First-principles data

step HCOOH* + F* → HCOO* + HF* on Ir(211) with a preadsorbed F coverage of 12.8 nm⁻², lateral cell area: 1.09 nm²
functional: rev-vdW-DF2
remark: the layer rearranges into a higher form than its reference, and a lower one may exist
length of the breaking O-H bond in the transition state: 2.06 Å
H–F distance in the transition state, forming bond: 0.97 Å
magnitude of the imaginary frequency at the transition state in the rigid-slab approximation: 375 cm-1
net adsorbate charge at the transition state from Bader analysis: -0.27 e
ZPE difference between transition state and initial state: -0.08 eV

loss of one H atom from adsorbed CH3OH to the Mo(321) surface, leaving CH3O* and H*, at a CO precoverage of 9.0 per nm², lateral cell area: 1.11 nm²
functional: rev-vdW-DF2
remark: the layer has a lower arrangement that the search missed; the layer rearranges into a higher form than its reference, and a lower one may exist; the search may have missed a lower arrangement of the layer
length of the breaking O-H bond in the transition state: 1.25 Å
magnitude of the imaginary frequency at the transition state in the rigid-slab approximation: 1326 cm-1
net adsorbate charge at the transition state from Bader analysis: -0.28 e
ZPE difference between transition state and initial state: -0.19 eV